Calculated properties

Formula	Space group	Case	Functional	Volume per atom [A^3/atom]
AgScOSe	P4/nmm	-	SevenNet-l3i5 (machine-learned potential)	17.3
N2Se3O	Cc	-	r2SCAN+D3(BJ)	19.5
HgCd2Mg2Te5	Cm	-2% equibiaxial strain in (001)	DFT (PBEsol)	33.4
CuKCs4O2Se	P4/mmm	-	DFT (PBEsol)	33.4